Computed values

Pd5Hg in #12 by DFT (LDA) -> density 13.63 g/cm³, energy above competing phases 19 meV/atom, states at Fermi level 1.51 per eV per atom
zincblende CdSe in #216 by r2SCAN+rVV10 -> density 5.60 g/cm³, energy above competing phases -376 meV/atom, cohesive energy 2.74 eV/atom; vs experimental value: density = 5.74 g/cm³ (zincblende, 300 K); CdSe (P63mc): cohesive energy = 484 kJ/mol (heats of formation)
ThBi3N in #11 by r2SCAN+rVV10 -> density 10.09 g/cm³, energy above competing phases 97 meV/atom, cohesive energy 4.54 eV/atom, states at Fermi level 0.16 per eV per atom
BaZr27Bi18N18 in #156 by DFT (r2SCAN) -> density 8.00 g/cm³, cohesive energy 5.61 eV/atom, states at Fermi level 0.349 per eV per atom
Au2Nb4N3 in R-3m by DFT (r2SCAN) -> density 11.37 g/cm³, energy above competing phases 51 meV/atom, cohesive energy 6.11 eV/atom, states at Fermi level 0.24 per eV per atom
Pa2Ni9P in #47 by DFT (r2SCAN) -> density 10.86 g/cm³, energy above competing phases -6 meV/atom, cohesive energy 5.33 eV/atom, states at Fermi level 0.59 per eV per atom
SbO(AsO4) in #19 by DFT (r2SCAN) -> density 4.61 g/cm³, energy above competing phases -77 meV/atom, cohesive energy 4.19 eV/atom
ordered MgTe0.5Se0.5 in #115 by r2SCAN+rVV10 -> density 3.59 g/cm³, energy above competing phases 32 meV/atom, cohesive energy 3.43 eV/atom
Ba13Hg2Te13 in #139 by DFT (r2SCAN) -> density 5.33 g/cm³, energy above competing phases 24 meV/atom, cohesive energy 3.97 eV/atom
La12ZrPd12Sn11 in #38 by DFT (r2SCAN) -> density 8.27 g/cm³, energy above competing phases 32 meV/atom, cohesive energy 4.76 eV/atom, states at Fermi level 0.33 per eV per atom
In3Zr6N4 in #194 by DFT (r2SCAN) -> density 7.42 g/cm³, energy above competing phases 69 meV/atom, cohesive energy 5.96 eV/atom, states at Fermi level 0.56 per eV per atom
Sc2Mg2Ag in #139 by r2SCAN+rVV10 -> density 3.76 g/cm³, energy above competing phases 13 meV/atom, cohesive energy 3.16 eV/atom, states at Fermi level 0.69 per eV per atom
In5Se7 in #148 by r2SCAN+rVV10 -> density 6.11 g/cm³, energy above competing phases 20 meV/atom, cohesive energy 3.33 eV/atom, states at Fermi level 0.18 per eV per atom
TiTa2N3 in P63/mmc by DFT (r2SCAN) -> density 12.12 g/cm³, energy above competing phases 54 meV/atom, cohesive energy 7.33 eV/atom, states at Fermi level 0.27 per eV per atom
Ac2SiSe in #141 by DFT (r2SCAN) -> density 6.96 g/cm³, energy above competing phases -10 meV/atom, cohesive energy 5.06 eV/atom, states at Fermi level 0.14 per eV per atom
RbPd2 in Cmcm by DFT (r2SCAN) -> density 6.85 g/cm³, energy above competing phases -30 meV/atom, cohesive energy 3.01 eV/atom, states at Fermi level 0.43 per eV per atom